Simulation summary

r2SCAN meta-GGA gives monoclinic Li2RhCl6 (P21/c) an effective mass of electrons along the crystallographic b axis of 13 m_0 and a me* at 24° from the (100) plane normal of 18 m_0.